First-principles data

DFT (LDA) run on ordered PbS0.2Se0.8 (I4/m, No. 87), substitutional antimony on the lead site (next to 2 S and 4 Se), 1 in 15 (remark: doubtful: it includes the strain energy of another functional's geometry) finished: energy of substitution = 1.13 eV
DFT-r2SCAN run on ZrAuCu (P-6m2, No. 187), substitutional zinc on the copper site, 1 in 12 finished: energy of substitution = -0.42 eV
r2SCAN+SOC run on Ca4Zn3Sn (R-3m, No. 166), substitutional gallium on the zinc site (8-fold site), 1 in 12 finished: energy of substitution = -0.72 eV
MACE-MPA-0 (machine-learned potential) run on V3RhAu (I4mm, No. 107), substitutional silver on the rhodium site, 1 in 5 finished: energy of substitution = 1.26 eV
WC run on thortveitite-type Ca2As2O7 (C2/m), P substituting for As, 1 in 6 (remark: doubtful: it includes the strain energy of another functional's geometry) finished: energy of substitution = -4.42 eV
optB88-vdW run on HfGa2-type TiAl2, substitutional nickel on the aluminum site (next to 8 Al and 4 Ti), 1 in 16 (remark: doubtful: it includes the strain energy of another functional's geometry) finished: energy of substitution = -0.12 eV
r2SCAN+rVV10 run on 2H-WTe2 (P63/mmc), Al substituting for W, 1 in 8 (remark: doubtful) finished: energy of substitution = 1.73 eV
DFT-PBEsol run on Sn5Ge3O8 (Pmm2), Pb substituting for Sn (site 4 of 5), 1 in 10 (remark: doubtful: it includes the strain energy of another functional's geometry) finished: energy of substitution = 0.41 eV
mBEEF run on FrYO2 (P63/mmc), S substituting for O, 1 in 16 (remark: doubtful: it includes the strain energy of another functional's geometry) finished: energy of substitution = 1.85 eV
DFT-PBEsol run on HfCo5 (F-43m, No. 216), substitutional nickel on the cobalt site (16-fold site), 1 in 20 finished: energy of substitution = -0.07 eV
DFT-r2SCAN run on ZnAlSiN3 (P1), B substituting for Al, 1 in 6 finished: energy of substitution = 2.29 eV
DFT-r2SCAN run on LaRhIn2 (Cmcm, No. 63), substitutional cobalt on the rhodium site, 1 in 8 finished: energy of substitution = 1.70 eV
vdW-DF3-opt1 run on Ba2Cd (I4/mmm, No. 139), substitutional tin on the cadmium site, 1 in 9 (remark: doubtful: it includes the strain energy of another functional's geometry) finished: energy of substitution = -0.87 eV
DFT-PBEsol run on LiNbO3-type magnesium metatitanate (R3c, No. 161), substitutional tantalum on the titanium site, 1 in 8 finished: energy of substitution = 1.51 eV
DFT-r2SCAN run on Ba6Ni5O15 (R32), Au substituting for Ni (site 2 of 3), 1 in 5 (remark: doubtful) finished: energy of substitution = 3.35 eV
DFT-HSE06 run on MoOBr4 (I4, No. 79), substitutional chlorine on the oxygen site, 1 in 5 (remark: doubtful: it includes the strain energy of another functional's geometry) finished: energy of substitution = 2.21 eV
PET-OMAD-S (machine-learned potential) run on Pd3Ag2Sn (P2/m, No. 10), substitutional indium on the palladium site (next to 6 Ag, 4 Pd and 2 Sn), 1 in 12 finished: energy of substitution = 0.44 eV
r2SCAN+D3(BJ)-ATM run on Na2AcSbTe4 (P2/m, No. 10), substitutional phosphorus on the tellurium site (next to 2 Ac, 3 Na and 1 Sb), 1 in 16 finished: energy of substitution = 1.87 eV
PBEsol+D3(BJ) run on Ba2Cd2Sb3 (C2/m), In substituting for Cd (site 1 of 2), 1 in 8 (remark: doubtful: it includes the strain energy of another functional's geometry) finished: energy of substitution = 0.23 eV
DFT-HSE06 run on Ruddlesden-Popper barium orthostannate, substitutional bromine on the oxygen site (next to 1 Sn), 1 in 20 (remark: doubtful: it includes the strain energy of another functional's geometry) finished: energy of substitution = 3.94 eV
MACE-MPA-0 (machine-learned potential) run on Ag2TlAlS4 (I-4, No. 82), substitutional lead on the silver site (site 1 of 2), 1 in 8 finished: energy of substitution = 0.06 eV
r2SCAN+SOC run on HfNbRh6 (P-6m2, No. 187), substitutional ruthenium on the rhodium site (site 2 of 2), 1 in 18 finished: energy of substitution = 0.66 eV
PET-MAD-S 1.6 (machine-learned potential) run on Hf3Si2 (P4/mbm, No. 127), substitutional gold on the silicon site, 1 in 12 finished: energy of substitution = 1.38 eV
TM run on MoAl5 (P6322), Sn substituting for Al (site 2 of 3), 1 in 30 (remark: doubtful: it includes the strain energy of another functional's geometry) finished: energy of substitution = 0.76 eV
DFT-r2SCAN run on KLi2As (Pmmn, No. 59), substitutional zinc on the lithium site, 1 in 32 finished: energy of substitution = 1.55 eV
DFT-PBEsol run on Ni2Al9 (P21/c), Zn substituting for Al (site 5 of 5), 1 in 36 finished: energy of substitution = 0.21 eV
SevenNet-0 (machine-learned potential) run on BaSc4Al5 (P4/mmm, No. 123), substitutional tin on the aluminum site (site 3 of 3), 1 in 20 finished: energy of substitution = -0.44 eV
DFT-PBEsol run on Ga2AlAsSb2 (Cm, No. 8), substitutional germanium on the aluminum site, 1 in 6 (remark: doubtful) finished: energy of substitution = 0.86 eV
vdW-DF-cx run on LaPt3Sn (P2), Bi substituting for Sn, 1 in 6 (remark: doubtful: it includes the strain energy of another functional's geometry) finished: energy of substitution = 0.97 eV
vdW-DF-cx run on Cs2NaLi3As2 (Pm, No. 6), substitutional potassium on the sodium site, 1 in 4 (remark: doubtful: it includes the strain energy of another functional's geometry) finished: energy of substitution = 0.24 eV
DFT-r2SCAN run on Sc5Ru4Rh (P4/mmm, No. 123), substitutional zirconium on the scandium site (site 2 of 3), 1 in 20 finished: energy of substitution = -0.63 eV
DFT-PBEsol run on Heusler TiCu2Al, substitutional zinc on the titanium site, 1 in 8 finished: energy of substitution = 1.02 eV